formula & space group & functional & result & expt. \\
\hline
Ir2Pt3PdSi3 & Amm2 & PBEsol & mass density 15.10 g/cm3; mean nearest-neighbour (NN) spacing 2.373 Å; a-axis length 3.711 Å; lattice parameter b 11.43 Å; c 6.017 Å; mean Ir-site bond distance (CN = 11) 2.764 Å & - \\
Al2ZnO4 spinel & Fd-3m, cubic & PBE & mass density 4.454 g/cm3; mean nearest-neighbour (NN) spacing 1.939 Å; a-axis length 8.177 Å; mean Al-site bond distance (CN = 6) 1.933 Å & density = 4.58 g/cm³ (spinel, specific gravity), a = 8.1 Å (H1_1 (spinel type), diffraction) \\
Al1 Ga1 In2 Se6 & R3, rhombohedral & PBEsol & mass density 5.774 g/cm3; mean nearest-neighbour (NN) spacing 2.558 Å; a-axis length 6.677 Å; c 17.88 Å; mean Se-site bond distance (CN = 4) 2.673 Å & - \\
Fe1 Ru1 & Pm-3m, cubic & PBEsol & mass density 10.48 g/cm3; mean nearest-neighbour (NN) spacing 2.528 Å; a-axis length 2.919 Å; minimum nearest-neighbour distance for Ru 2.528 Å & - \\
C2 Hg1 In1 La6 & P4/mmm, tetragonal & PBEsol & mass density 7.145 g/cm3; mean nearest-neighbour (NN) spacing 2.784 Å; a-axis length 5.150 Å; c 10.28 Å; mean Hg-site bond distance (CN = 12) 3.630 Å & - \\
As1 Na1 S1 Te1 & Pmm2, orthorhombic & PBE & mass density 4.165 g/cm3; mean nearest-neighbour (NN) spacing 2.681 Å; a-axis length 3.963 Å; lattice parameter b 5.630 Å; c 13.81 Å; average first-shell bond length around the As site 2.907 Å & - \\
Mg1 Na2 O6 Si2 & R-3, rhombohedral & PBE & mass density 2.707 g/cm3; mean nearest-neighbour (NN) spacing 1.783 Å; a-axis length 5.313 Å; c 16.75 Å; mean Na-site bond distance (CN = 3) 2.391 Å & - \\
Fe3Co10Mn & P3m1 & PBEsol & mass density 9.247 g/cm3; mean nearest-neighbour (NN) spacing 2.425 Å; a-axis length 2.450 Å; c 28.04 Å; mean Mn-site bond distance (CN = 12) 2.418 Å & - \\